DFT results

crystal  symmetry  theory  V/N [Å^3/atom]
BGa3O6  P63/m  r²SCAN  10.1